Simulation summary

Ti diffusion along the Σ13 (31-40)[0001] symmetric tilt grain boundary in hcp Ru by PBEsol (remark: the same calculation in r2SCAN missed its lab check) => Ti–V pair migration energy along [0001] (Ru sites) 1.80 eV, Ti–V pair migration energy along [5-720] (Ru sites) 1.88 eV, migration energy of the Ti interstitial or interstitialcy along [0001] 1.16 eV